MACE-MPA-0 (machine-learned potential) run on K5NaAu2O2 (I4/mmm, tetragonal) finished: ΔHf = -0.82 eV per atom
DFT-PBE run on NaAlGe (P4/nmm, tetragonal), (100) facet, 6.3 Å thick film finished: work function Φ = 3.67 eV
DFT-PBEsol run on Ti3Nb3Al2C4 (P-3m1, trigonal) finished: ΔHf = -0.77 eV per atom
DFT (r2SCAN) run on ordered Si0.5Sn0.25Ge0.25 (P-4m2, tetragonal) finished: volume = 24.2 Å3/atom